Simulation summary

At the r2SCAN meta-GGA level, CdMgSeTe in P4/mmm (using the HgMgSeTe cell parameters) shows a near-Fermi-level density of states (DOS, window half-width ≈ 0.2 eV) of 0.101 states/eV per atom.
At the vdW-DF-C09 level, a sheet of ZrSSe (+0.8% biaxial strain in its plane) (remark: doubtful) shows an ionisation energy of 5.78 eV.
At the DFT (PBEsol) level, wurtzite beryllium monoxide in P6_3mc ((10-10)-plane biaxial strain: +1.6%) (remark: without LO-TO splitting) shows a highest phonon wavenumber at q = 0 (without LO–TO splitting) of 856 1/cm. As measured, unstrained BeO (bromellite, P63mc) has a highest zone-centre phonon of 1097 cm⁻¹ (Raman).
At the DFT (PBEsol) level, plumbous bromide (PbBr2) in P4_2/mnm (+1% biaxial (001) strain at constant perpendicular cell length) shows an electron band mass of 0.31 m₀.